DFT results

| Compound | Space group | Functional | Result |
|---|---|---|---|
| Sr-Ir-Ga compound SrIrGa4 | Pmma, #51 | r²SCAN | elastic constant C44 56.8 GPa; elastic constant C55 24.6 GPa; elastic constant C66 62.5 GPa |
| yttrium tin telluride (YSnTe) | P4/nmm, #129 | r2SCAN+rVV10 | λ at the reflectance dip 520 nm; reflectivity at the bottom of the spectral dip 28 % |
| C2 Cu1 Eu1 O6 | C2/c, #15 | r2SCAN+U | ΔE_f -1.92 eV atom⁻¹ |
| As1 F8 Rb2 | C2/m, #12 | r²SCAN | electric field gradient (EFG) V_zz at rubidium nuclei -4.79 ×10²¹ V/m²; η_Q(Rb) 0.65; Rb quadrupolar coupling constant C_Q (absolute value) 15.5 MHz; highest-frequency Rb NQR line 8.26 MHz; electric field gradient (EFG) V_zz at arsenic nuclei -2.26 ×10²¹ V/m²; η_Q(As) 0.15 |
| RhSi3P2 | P1 | r²SCAN | bulk elastic modulus 128 GPa |
| strontium zinc rhenium oxide (Sr4ZnRe2O12) | R-3m, #166 | r²SCAN | r²SCAN bandgap excluding SOC 2.32 eV |
| C12H8Cu2N4S3 | P2/c | r2SCAN+rVV10 | effective mass of electrons 5.90 mₑ |
| Pu-Pd-Sn compound PuPdSn | P6_3/mmc, #194 | r²SCAN | calculated bandgap energy 0.00 eV |